First-principles data

V4ZnC3 (P6_3/mmc) by r2SCAN → colour CIELAB (L*) 80, colour CIELAB (a*) -1, colour CIELAB (b*) 8, colour CIELAB (C*) 8
Be4MnSe5 (I-4) by r2SCAN → electron density of states mass 1.3 m_e, effective density of conduction states at 300 K 3.7e+19 per cm³, distance to the next conduction band of its spin 0.12 eV, hole mass 1.2 m_e, hole density of states mass 2.5 m_e, effective density of valence states at 300 K 1e+20 per cm³
K5TaO4Cl2 (Amm2) by r2SCAN → mean electron effective mass 0.56 electron masses
SrMoF6 (P312) by r2SCAN+U → nearest neighbours (Mo–F) 1.97 Å, nearest neighbours (Sr–F) 2.43 Å
ScPd (Pm-3m) by r2SCAN (remark: metallic, and in good metals electrons carry most of the heat) → electronic thermal conductivity by Wiedemann Franz at 300 K 68 W/(m K), bulk over shear modulus 3.07, longitudinal sound speed 4.98 km/s, transverse sound speed 2.37 km/s, mean sound speed 2.67 km/s, Debye temperature 304 K, minimum lattice thermal conductivity 0.79 W/(m K) [expt.: Debye temperature 310 K (CsCl type, calorimetric, extrapolated to 0 K)]
Eu3InP3 (Pnma) by r2SCAN+rVV10 → interband ε2 (0.5 eV) 17, interband ε2 (0.75 eV) 14, interband ε2 (1 eV) 9.3, interband ε2 (1.25 eV) 6.2, interband ε2 (1.5 eV) 4.0, interband ε2 (2 eV) 3.4
C16H16I2O14Zn2 (C2) by r2SCAN+rVV10 shifted to the HSE06 gap → refractive index at long wavelengths 1.75, electronic permittivity 3.07, refractive index at 589 nm 1.80, birefringence at long wavelengths 0.140, birefringence at 589 nm 0.157, Abbe number 21
Sc6FeZn5 (Immm) by r2SCAN → elastic constant (C11) 153 GPa, elastic constant (C12) 63.0 GPa, elastic constant (C13) 21.2 GPa, elastic constant (C22) 119 GPa, elastic constant (C23) 60.6 GPa, elastic constant (C33) 156 GPa
Ti5Ru6Al (Immm) by r2SCAN → interband ε2 (3 eV) 29, interband ε2 (5 eV) 13
Ta3VW2 (P4/mmm) by r2SCAN → electrons per atom (filled shells, Ta 5d) 4.0, band centre from the Fermi level (filled shells, Ta 5d) -2.12 eV, electrons per atom (filled shells, V 3d) 3.8, band centre from the Fermi level (filled shells, V 3d) -1.58 eV, electrons per atom (filled shells, W 5d) 5.0, band centre from the Fermi level (filled shells, W 5d) -2.08 eV
YCoB5O10 (P2_1/c) by r2SCAN+U → Curie Weiss temperature 5.1 K
Ag4Au8Sb (Pmm2) by r2SCAN → mean Bader charge (Ag) 0.25 e, mean Bader charge (Au) -0.15 e, mean Bader charge (Sb) 0.21 e
BaLu2CoO5 (Pnma) by HSE06 → calculated least direct gap 3.92 eV
Li3CmTe3 (R-3) by r2SCAN+rVV10 → largest spin moment within a sphere 6.83 μB
ScPoI (Pmmn) by r2SCAN shifted to the HSE06 gap + SOC → refractive index at 589 nm (along a) 3.19, refractive index at 589 nm (along b) 3.89, refractive index at 589 nm (along c) 3.03
C13H17NO (P2_1) by r2SCAN+rVV10 → mean Bader basin volume (C) 9.1 Å³, mean Bader basin volume (H) 6.5 Å³, mean Bader basin volume (O) 18.5 Å³, mean Bader basin volume (N) 13.4 Å³
C13H10Cl2N2O (C2/c) by r2SCAN+rVV10 shifted to the HSE06 gap → refractive index at long wavelengths 1.81, electronic permittivity 3.28, refractive index at 589 nm 1.86, birefringence at long wavelengths 0.341, birefringence at 589 nm 0.390, Abbe number 21
ZnGa8Al5 (I-4) by r2SCAN → states at the Fermi level per eV per atom of its element (Zn 3d) 0.009, states at the Fermi level per eV per atom of its element (Ga 4s) 0.11, states at the Fermi level per eV per atom of its element (Ga 4p) 0.23, states at the Fermi level per eV per atom of its element (Al 3p) 0.24
BeGa2S4 (I-4) by r2SCAN shifted to the HSE06 gap → refractive index at long wavelengths 2.34, electronic permittivity 5.47, refractive index at 589 nm 2.43, birefringence at long wavelengths 0.006, birefringence at 589 nm 0.006, Abbe number 21
AuRh5Se8 (F-43m) by HSE06 → calculated band gap 0.00 eV
Y8ZnAl2 (C2/m) by r2SCAN → mean Bader basin volume (Y) 23.2 Å³, mean Bader basin volume (Zn) 39.3 Å³, mean Bader basin volume (Al) 41.4 Å³
Cu4GaAl (C2/m) by r2SCAN → quadrupole coupling size (Al) 2.48 MHz, highest NQR line (Al) 0.671 MHz
TiIrPt2 (P4/mmm), 193Ir Mössbauer spectrum by r2SCAN → isomer shift against Ir metal (Ir) 0.08 mm/s
ZrFeP (Pnma) by r2SCAN → electrons per atom (filled shells, Zr 4d) 3.3, band centre from the Fermi level (filled shells, Zr 4d) -2.95 eV, electrons per atom (filled shells, Fe 3d) 6.8, band centre from the Fermi level (filled shells, Fe 3d) -2.74 eV, electrons per atom (filled shells, P 3p) 3.8, band centre from the Fermi level (filled shells, P 3p) -4.97 eV
La2MgNi3Ge4 (P-4m2) by r2SCAN → electrons per atom (filled shells, La 5d) 2.3, band centre from the Fermi level (filled shells, La 5d) -2.66 eV, electrons per atom (filled shells, La 4f) 0.2, band centre from the Fermi level (filled shells, La 4f) -1.69 eV, electrons per atom (filled shells, Ni 3d) 8.9, band centre from the Fermi level (filled shells, Ni 3d) -1.86 eV
C14H18CuN4O14 (P-1) by r2SCAN+rVV10 shifted to the HSE06 gap → refractive index at 589 nm (at 44° from a) 1.49, refractive index at 589 nm (at 43° from b) 1.68, refractive index at 589 nm (at 27° from c) 1.77
La2TiAu3Ge4 (P-4m2) by r2SCAN → net magnetic moment 0.11 μB per atom
Pd3As (I-4) by r2SCAN → bulk modulus 164 GPa
SrMg9Al2 (I4_1/amd) by r2SCAN → quadrupole coupling size (Al) 3.61 MHz, highest NQR line (Al) 0.956 MHz
NaH2ICl8 (C2/m) by r2SCAN+rVV10 → hole mass (along b) 2.7 m_e, hole mass (at 12° from the normal to the bc plane) 15 m_e, hole mass (at 12° from c) 47 m_e
AcNbO4 (I4_1/a) by r2SCAN → field gradient Vzz (Ac) -14.7 ×10²¹ V/m², field gradient's asymmetry (Ac) 0.00, field gradient Vzz (Nb) 6.55 ×10²¹ V/m², field gradient's asymmetry (Nb) 0.00, quadrupole coupling size (Nb) 50.7 MHz, highest NQR line (Nb) 8.44 MHz
CsCeP4O12 (P2_1) by r2SCAN+U → site moments (Ce) 0.95 μB